DFT-LDA run on V4RuPt7 (Cmm2), (001) surface finished: E_surf = 2.73 J/m²
r2SCAN meta-GGA run on ZnTaReON3 (110) surface (P-4m2, No. 115) finished: E_surf = 1.50 J/m²
r2SCAN+rVV10 run on ordered Ba0.2Sr0.8Te (110) surface (I4/mmm, No. 139) finished: E_surf = 0.40 J/m²
r2SCAN meta-GGA run on Ca3B2N4 (100) surface (I213, No. 199) finished: E_surf = 1.12 J/m²
r2SCAN meta-GGA run on PtGaSi (01-18) surface (R-3m, No. 166) finished: E_surf = 1.08 J/m²
r2SCAN+rVV10 run on SiI2 (11-21) surface (P63/m, No. 176) finished: E_surf = 0.28 J/m²
r2SCAN+rVV10 run on NiRhBi4 (111) surface (P21/c, No. 14), no spin finished: E_surf = 0.69 J/m²
r2SCAN meta-GGA run on TbCoP (10-13) surface (P63/mmc, No. 194), no spin finished: E_surf = 1.59 J/m²